r2SCAN+rVV10 and r2SCAN gives plumboselite (Pb3O2(SeO3)) (Cmc21) a dominant Raman mode frequency of 145 1/cm, a percentage contribution of the strongest mode to the total integrated Raman intensity of 25, a scattering efficiency of the strongest Raman line of 510 ×10⁻⁹ per cm per sr, a Raman efficiency summed over all modes of 2000 ×10⁻⁹ per cm per sr and a mean ε_∞ of 5.04.
DFT (r2SCAN) predicts that gamma-CuBr (F-43m) has a dominant Raman mode frequency of 132 1/cm, a percentage contribution of the strongest mode to the total integrated Raman intensity of 100, a scattering efficiency of the strongest Raman line of 1400 ×10⁻⁹ per cm per sr, a Raman efficiency summed over all modes of 1400 ×10⁻⁹ per cm per sr and a mean ε_∞ of 5.08. Measurements on it find an electronic permittivity of 4.08 (square of refractive index).
DFT (r2SCAN) gives MgPdF6 (R-3) a dominant Raman mode frequency of 607 1/cm, a percentage contribution of the strongest mode to the total integrated Raman intensity of 43, a scattering efficiency of the strongest Raman line of 470 ×10⁻⁹ per cm per sr, a Raman efficiency summed over all modes of 1100 ×10⁻⁹ per cm per sr and a mean ε_∞ of 2.80.
DFT (r2SCAN) predicts that anti-NiAs-type NbN has a dominant Raman mode frequency of 173 1/cm.
r2SCAN+rVV10 and r2SCAN gives Bi2OS2 (P4/nmm) a dominant Raman mode frequency of 85 1/cm, a percentage contribution of the strongest mode to the total integrated Raman intensity of 39, a scattering efficiency of the strongest Raman line of 23000 ×10⁻⁹ per cm per sr, a Raman efficiency summed over all modes of 59000 ×10⁻⁹ per cm per sr and a mean ε_∞ of 13.56.
DFT (r2SCAN) gives Ca3ZnO4 (Pmn21) a dominant Raman mode frequency of 385 1/cm, a percentage contribution of the strongest mode to the total integrated Raman intensity of 16, a scattering efficiency of the strongest Raman line of 23 ×10⁻⁹ per cm per sr, a Raman efficiency summed over all modes of 150 ×10⁻⁹ per cm per sr and a mean ε_∞ of 3.37.
DFT (r2SCAN) gives ordered Hf0.5Ti0.5O2 (P-1) a dominant Raman mode frequency of 799 1/cm, a percentage contribution of the strongest mode to the total integrated Raman intensity of 12, a scattering efficiency of the strongest Raman line of 240 ×10⁻⁹ per cm per sr, a Raman efficiency summed over all modes of 2000 ×10⁻⁹ per cm per sr and a mean ε_∞ of 5.32.
DFT (r2SCAN) predicts that YZn5 (P6/mmm) has a dominant Raman mode frequency of 145 1/cm.
DFT (r2SCAN) predicts that Ba5SrO6 (C2/m) has a dominant Raman mode frequency of 303 1/cm, a percentage contribution of the strongest mode to the total integrated Raman intensity of 46, a scattering efficiency of the strongest Raman line of 12 ×10⁻⁹ per cm per sr, a Raman efficiency summed over all modes of 26 ×10⁻⁹ per cm per sr and a mean ε_∞ of 3.84.
DFT (r2SCAN) predicts that Y2CuAuO4 (P-6m2) has a dominant Raman mode frequency of 653 1/cm, a percentage contribution of the strongest mode to the total integrated Raman intensity of 24, a scattering efficiency of the strongest Raman line of 60 ×10⁻⁹ per cm per sr, a Raman efficiency summed over all modes of 250 ×10⁻⁹ per cm per sr and a mean ε_∞ of 4.89.
r2SCAN+rVV10 and r2SCAN gives BaBi2F12 (P1) a dominant Raman mode frequency of 550 1/cm, a percentage contribution of the strongest mode to the total integrated Raman intensity of 21, a scattering efficiency of the strongest Raman line of 110 ×10⁻⁹ per cm per sr, a Raman efficiency summed over all modes of 540 ×10⁻⁹ per cm per sr and a mean ε_∞ of 2.42.
DFT (r2SCAN) gives YSc2N3 (P-3m1) a dominant Raman mode frequency of 389 1/cm, a percentage contribution of the strongest mode to the total integrated Raman intensity of 54, a scattering efficiency of the strongest Raman line of 1300 ×10⁻⁹ per cm per sr, a Raman efficiency summed over all modes of 2400 ×10⁻⁹ per cm per sr and a mean ε_∞ of 10.20.
r2SCAN+rVV10 and r2SCAN predicts that AgAlGeSe4 (I-4) has a dominant Raman mode frequency of 178 1/cm, a percentage contribution of the strongest mode to the total integrated Raman intensity of 24, a scattering efficiency of the strongest Raman line of 3900 ×10⁻⁹ per cm per sr, a Raman efficiency summed over all modes of 16000 ×10⁻⁹ per cm per sr and a mean ε_∞ of 7.11.
DFT (r2SCAN) predicts that Si (I-43m) has a dominant Raman mode frequency of 465 1/cm, a percentage contribution of the strongest mode to the total integrated Raman intensity of 21, a scattering efficiency of the strongest Raman line of 520 ×10⁻⁹ per cm per sr, a Raman efficiency summed over all modes of 2400 ×10⁻⁹ per cm per sr and a mean ε_∞ of 10.86. As measured, Si (diamond, Fd-3m) has an electronic permittivity of 11.7 (300 K).
r2SCAN+rVV10 and r2SCAN gives Ag2GaAlTe4 (I-4) a dominant Raman mode frequency of 130 1/cm, a percentage contribution of the strongest mode to the total integrated Raman intensity of 58, a scattering efficiency of the strongest Raman line of 7000 ×10⁻⁹ per cm per sr, a Raman efficiency summed over all modes of 12000 ×10⁻⁹ per cm per sr and a mean ε_∞ of 8.66.
r2SCAN+rVV10 and r2SCAN predicts that Sr2B2S5 (P1) has a dominant Raman mode frequency of 418 1/cm, a percentage contribution of the strongest mode to the total integrated Raman intensity of 13, a scattering efficiency of the strongest Raman line of 100 ×10⁻⁹ per cm per sr, a Raman efficiency summed over all modes of 810 ×10⁻⁹ per cm per sr and a mean ε_∞ of 3.94.
DFT (r2SCAN) gives CdV2O6 (C2/m) a dominant Raman mode frequency of 984 1/cm, a percentage contribution of the strongest mode to the total integrated Raman intensity of 21, a scattering efficiency of the strongest Raman line of 760 ×10⁻⁹ per cm per sr, a Raman efficiency summed over all modes of 3500 ×10⁻⁹ per cm per sr and a mean ε_∞ of 4.34.
r2SCAN+rVV10 and r2SCAN gives As2S5 (Fdd2) a dominant Raman mode frequency of 176 1/cm, a percentage contribution of the strongest mode to the total integrated Raman intensity of 17, a scattering efficiency of the strongest Raman line of 1600 ×10⁻⁹ per cm per sr, a Raman efficiency summed over all modes of 9100 ×10⁻⁹ per cm per sr and a mean ε_∞ of 5.39.
r2SCAN+rVV10 and r2SCAN predicts that ordered Cd0.5Zn0.5Se (Pmn21) has a dominant Raman mode frequency of 136 1/cm, a percentage contribution of the strongest mode to the total integrated Raman intensity of 46, a scattering efficiency of the strongest Raman line of 170 ×10⁻⁹ per cm per sr, a Raman efficiency summed over all modes of 370 ×10⁻⁹ per cm per sr and a mean ε_∞ of 6.39.
DFT (r2SCAN) gives CaGeS2 (Pmc21) a dominant Raman mode frequency of 143 1/cm, a percentage contribution of the strongest mode to the total integrated Raman intensity of 61, a scattering efficiency of the strongest Raman line of 63000 ×10⁻⁹ per cm per sr, a Raman efficiency summed over all modes of 100000 ×10⁻⁹ per cm per sr and a mean ε_∞ of 9.62.
r2SCAN+rVV10 and r2SCAN gives In2AlAsSe3 (Cm) a dominant Raman mode frequency of 135 1/cm, a percentage contribution of the strongest mode to the total integrated Raman intensity of 46, a scattering efficiency of the strongest Raman line of 5300 ×10⁻⁹ per cm per sr, a Raman efficiency summed over all modes of 11000 ×10⁻⁹ per cm per sr and a mean ε_∞ of 7.31.
r2SCAN+rVV10 and r2SCAN predicts that SnGeS3 (P21/c) has a dominant Raman mode frequency of 363 1/cm, a percentage contribution of the strongest mode to the total integrated Raman intensity of 22, a scattering efficiency of the strongest Raman line of 3600 ×10⁻⁹ per cm per sr, a Raman efficiency summed over all modes of 16000 ×10⁻⁹ per cm per sr and a mean ε_∞ of 7.18.
DFT (r2SCAN) predicts that Sn(SeO3)2 (Pa-3) has a dominant Raman mode frequency of 536 1/cm, a percentage contribution of the strongest mode to the total integrated Raman intensity of 43, a scattering efficiency of the strongest Raman line of 250 ×10⁻⁹ per cm per sr, a Raman efficiency summed over all modes of 590 ×10⁻⁹ per cm per sr and a mean ε_∞ of 3.24.
DFT (r2SCAN) gives BaGa2O4 (Cmc21) a dominant Raman mode frequency of 484 1/cm, a percentage contribution of the strongest mode to the total integrated Raman intensity of 13, a scattering efficiency of the strongest Raman line of 28 ×10⁻⁹ per cm per sr, a Raman efficiency summed over all modes of 210 ×10⁻⁹ per cm per sr and a mean ε_∞ of 3.29.
DFT (r2SCAN) predicts that ZnSnAsP (Cc) has a dominant Raman mode frequency of 209 1/cm, a percentage contribution of the strongest mode to the total integrated Raman intensity of 26, a scattering efficiency of the strongest Raman line of 7100 ×10⁻⁹ per cm per sr, a Raman efficiency summed over all modes of 27000 ×10⁻⁹ per cm per sr and a mean ε_∞ of 11.92.
DFT (r2SCAN) predicts that BaBOF3 (P21/c) has a dominant Raman mode frequency of 247 1/cm, a percentage contribution of the strongest mode to the total integrated Raman intensity of 15, a scattering efficiency of the strongest Raman line of 7.7 ×10⁻⁹ per cm per sr, a Raman efficiency summed over all modes of 52 ×10⁻⁹ per cm per sr and a mean ε_∞ of 2.42.
DFT (r2SCAN) predicts that C15 Laves phase BaPd2 (Fd-3m) has a dominant Raman mode frequency of 108 1/cm.
r2SCAN+rVV10 and r2SCAN gives 2H-SnS2 a dominant Raman mode frequency of 318 1/cm, a percentage contribution of the strongest mode to the total integrated Raman intensity of 99, a scattering efficiency of the strongest Raman line of 6500 ×10⁻⁹ per cm per sr, a Raman efficiency summed over all modes of 6500 ×10⁻⁹ per cm per sr and a mean ε_∞ of 6.72. In the lab, it shows an electronic permittivity of 5.7 (along c, infrared reflectivity).
r2SCAN+rVV10 and r2SCAN predicts that GeF2 (P212121) has a dominant Raman mode frequency of 462 1/cm, a percentage contribution of the strongest mode to the total integrated Raman intensity of 28, a scattering efficiency of the strongest Raman line of 90 ×10⁻⁹ per cm per sr, a Raman efficiency summed over all modes of 320 ×10⁻⁹ per cm per sr and a mean ε_∞ of 3.04.
r2SCAN+rVV10 and r2SCAN predicts that SrLa2Te4 (I-42d) has a dominant Raman mode frequency of 85 1/cm, a percentage contribution of the strongest mode to the total integrated Raman intensity of 33, a scattering efficiency of the strongest Raman line of 1700 ×10⁻⁹ per cm per sr, a Raman efficiency summed over all modes of 5000 ×10⁻⁹ per cm per sr and a mean ε_∞ of 9.28.
r2SCAN+rVV10 and r2SCAN predicts that GaSeS (P1) has a dominant Raman mode frequency of 86 1/cm, a percentage contribution of the strongest mode to the total integrated Raman intensity of 23, a scattering efficiency of the strongest Raman line of 5600 ×10⁻⁹ per cm per sr, a Raman efficiency summed over all modes of 24000 ×10⁻⁹ per cm per sr and a mean ε_∞ of 6.93.
DFT (r2SCAN) gives AgMgVO4 (I-4) a dominant Raman mode frequency of 859 1/cm, a percentage contribution of the strongest mode to the total integrated Raman intensity of 31, a scattering efficiency of the strongest Raman line of 510 ×10⁻⁹ per cm per sr, a Raman efficiency summed over all modes of 1600 ×10⁻⁹ per cm per sr and a mean ε_∞ of 3.42.